Calculated properties

CdTi2O5 (Cmcm) was studied in HSEsol, where its calculated band gap equals 4.80 eV.
trigonal MoReSn₂S₈ (P3m1) was studied in mTASK, where its density of states within about 0.4 eV of the Fermi level equals 0.171 states/eV per atom.